First-principles data

Within r2SCAN meta-GGA, a freestanding 0.48-nm-diameter nanowire oriented along the [110] direction of Mo2N (space group I41/amd) (Mo6N3 per period, 9 atoms in total) is found to have a share of the bulk's bonds lost in the ideal cut (bonds of up to 2.51 Å) of 39 % and a share of undercoordinated atoms in the ideal cut of 89 %. A freestanding 1.54-nm-diameter nanowire oriented along the [110] direction of Nb (space group Im-3m) (48 atoms per period) was studied in r2SCAN meta-GGA, where its share of the bulk's bonds lost in the ideal cut (bonds of up to 3.45 Å) equals 20 % and its share of undercoordinated atoms in the ideal cut equals 58 %. A free-standing 0.58 nm diameter [001] nanowire of Ru2Si (space group Pnma) (15 atoms per repeat, as Ru10Si5) was studied in r2SCAN meta-GGA, where its share of the bulk's bonds lost in the ideal cut (bonds of up to 2.94 Å) equals 44 % and its share of undercoordinated atoms in the ideal cut equals 100 %. A freestanding 1.71-nm-diameter nanowire oriented along the [100] direction of NbP (space group I41md) (Nb24P24 per period, 48 atoms in total) was studied in r2SCAN meta-GGA, where its share of the bulk's bonds lost in the ideal cut (bonds of up to 3.06 Å) equals 13 % and its share of undercoordinated atoms in the ideal cut equals 42 %. Within r2SCAN meta-GGA, a free-standing 0.61 nm diameter [0001] nanowire of Cu2Al3 (space group P-3m1) (10 atoms per repeat, as Al6Cu4) is found to have a share of the bulk's bonds lost in the ideal cut (bonds of up to 3 Å) of 43 % and a share of undercoordinated atoms in the ideal cut of 100 %. A freestanding 0.98-nm-diameter nanowire oriented along the [100] direction of PtSi (space group Pnma) (Pt14Si14 per period, 28 atoms in total) was studied in r2SCAN meta-GGA, where its share of the bulk's bonds lost in the ideal cut (bonds of up to 2.9 Å) equals 21 % and its share of undercoordinated atoms in the ideal cut equals 71 %. A free-standing 0.47 nm diameter [2-1-10] nanowire of Ti (space group P63/mmc) (3 atoms per repeat) was studied in r2SCAN meta-GGA, where its share of the bulk's bonds lost in the ideal cut (bonds of up to 3.45 Å) equals 56 % and its share of undercoordinated atoms in the ideal cut equals 100 %.